Computed values

HISS gives Al_In near the a-HfO2/a-In3GaZn2O8 interface (1.5 Å into the amorphous In3GaZn2O8 from interface 1) (remark: one site in one model; shallow levels aren't counted; includes a wider rearrangement of the stack) a stable defect charge at EF − EV = 0, with EV that of a-In3GaZn2O8 of 2 e and a stable charge state at the CBM of amorphous In3GaZn2O8 of 0.00 e. DFT-r2SCAN predicts that an O vacancy with added N near the interface of amorphous Al2O3 on amorphous In3GaZn2O8 (6.7 Å into the amorphous In3GaZn2O8 from interface 2) (remark: one site in one model; shallow levels aren't counted; includes a wider rearrangement of the stack) has a stable defect charge at EF − EV = 0, with EV that of a-In3GaZn2O8 of 4 e and a stable charge state at the CBM of amorphous In3GaZn2O8 of -1 e.